DFT results

Ti9GeS16 (space group No. 164) was studied in r²SCAN, where its enthalpy of formation equals -1.47 eV/atom.
Within r²SCAN+D3, ZrCl3 (space group No. 193) is found to have an enthalpy of formation of -2.09 eV/atom. In experiments on ZrCl3 (trigonal, P-3m1), the formation enthalpy is -714.2 kJ/mol (298 K).
Within PBE0, CaLuHfO3N (space group No. 62) is found to have a calculated VBM–CBM gap of 4.46 eV.
Within r²SCAN+U, Ni7Ga2O10 (space group No. 2) is found to have an E(lowest non-FM order) − E(FM) of -73 meV per magnetic atom.
Co18Ge17B (space group No. 8) was studied in r²SCAN, where its atomic volume equals 13.3 A^3/atom.
Bi3GaS6 (space group No. 11) was studied in r²SCAN+rVV10, where its volumetric mass density equals 6.23 g/cm^3 and its cohesive energy (E_coh) equals 3.39 eV/atom.
Within r²SCAN, ordered ZnGeAs1.5P0.5 (space group No. 5) is found to have an enthalpy of formation of -0.24 eV/atom.
Within HSE06, Ag3VO4 (space group C2/c) is found to have a calculated VBM–CBM gap of 2.05 eV.
RhPO4 (space group No. 12) was studied in r²SCAN, where its atomic volume equals 10.8 A^3/atom.
LiPtRhO4 (space group No. 74) was studied in r²SCAN, where its volumetric mass density equals 7.72 g/cm^3, its ΔE vs. competing phases equals -3 meV per atom and its cohesive energy (E_coh) equals 4.58 eV/atom.
InSiAsO6 (space group No. 163) was studied in r²SCAN, where its modulus of elasticity in shear equals 113 GPa and its E-modulus equals 288 GPa.
Within G0W0@r²SCAN (with r²SCAN's spin-orbit coupling added), As2Se3 (space group No. 12) is found to have a calculated G0W0+SOC direct band gap of 1.08 eV and a calculated energy of the minimum direct gap above E_g in G₀W₀ with SO coupling of 0.03 eV.
BaSrGe3 (space group No. 63) was studied in r²SCAN, where its bulk modulus equals 38 GPa.
rutile GeO2 (space group No. 136) (start: r²SCAN) was studied in GW (G0W0@r²SCAN), where its calculated VBM–CBM gap equals 4.40 eV. When it is measured, the band gap is 4.68 eV (rutile).
The (112) surface of Sr4In2N (space group I41/amd) was studied in r²SCAN, where its electron work function equals 2.31 eV.
Within HSE06+D3, InF3 (space group No. 167) is found to have an enthalpy of formation of -2.65 eV/atom. In the lab, it shows a formation enthalpy of -1189 kJ/mol, or -3.081 eV/atom.
Within HSE06, CoAl2O4 (space group No. 227) is found to have an atomic volume of 9.5 A^3/atom.
Within r²SCAN+rVV10, the (0001) surface plane of 1T-ZrTe2 is found to have an electron work function of 5.04 eV.
ordered Sr0.5Ca0.5Bi (space group No. 187) was studied in r²SCAN+rVV10, where its volumetric mass density equals 6.17 g/cm^3, its ΔE vs. competing phases equals 18 meV per atom, its cohesive energy (E_coh) equals 3.28 eV/atom and its D(E_F) equals 0.25 per eV per atom.
Within r²SCAN, Sr19In13 (space group No. 83) is found to have a bulk modulus of 23 GPa.
Ca2CdO3 (space group No. 164) was studied in QSGW with the vertex, where its QP energy gap at the vertex-corrected QSGW level equals 5.32 eV and its lowest direct QP bandgap (QSGW incl. vertex correction) equals 5.57 eV.
Within r²SCAN, CsNb4O10 (space group C2/m) is found to have a volumetric mass density of 4.21 g/cm^3, a ΔE vs. competing phases of 45 meV per atom, a cohesive energy (E_coh) of 6.46 eV/atom and a D(E_F) of 0.16 per eV per atom.
Within r²SCAN+U, Ni2TiSi2O8 (space group No. 2) is found to have a volumetric mass density of 4.16 g/cm^3.
Within r²SCAN, AlRhO2 (space group No. 166) is found to have a bulk modulus of 230 GPa.